Simulation summary

Calculations on RhCl(PF3)2 on O-precovered Rh(111) (10.2 O/nm²) (cell cross-section 1.57 nm^2) with rev-vdW-DF2 (remark: this method missed its lab check on clean surfaces; it may split as it lands) yield a change in adsorption energy from the clean surface (positive if weaker) of 1.01 eV.
With optB88-vdW//rev-vdW-DF2, we obtain for Mo(CH2CHCHCH2)(CH2CHCCH2) on O-precovered Mo(110) (8.0 O/nm²) (cell cross-section 1.12 nm^2) (remark: the same calculation in rev-vdW-DF2 missed its lab check on clean surfaces; the layer rearranges into a higher form than its reference, and a lower one may exist; it binds differently on the clean surface) a change in adsorption energy from the clean surface (positive if weaker) of 2.12 eV.
Calculations on CH3OH on Ru(0001) with 2.9 preadsorbed CH2CHCH2 per nm² (cell cross-section 1.02 nm^2) with optB88-vdW//rev-vdW-DF2 (remark: the same calculation in rev-vdW-DF2 missed its lab check on clean surfaces; it binds differently on the clean surface) yield a change in adsorption energy from the clean surface (positive if weaker) of 0.15 eV.